DFT results

According to DFT-PBEsol, a Ga2AsP region 1.5 µm thick with a doping level of 1 × 10¹⁵ cm⁻³ has a formation enthalpy from the binaries of 8.4 meV per atom. At the DFT-PBEsol level, the Ga4AsSb3 structure shows a formation enthalpy from the binaries of 22.1 meV per atom.